Calculated properties

Crystal  Space group  Case  Theory  Frequency at which the normalised accumulated lattice thermal conductivity for 100 nm crystallites reaches 50% [1/cm]  Frequency at which the normalised accumulated lattice thermal conductivity for 100 nm crystallites reaches 90% [1/cm]
3R-MoSeS  R3m  at 300 K  r²SCAN+rVV10  100  159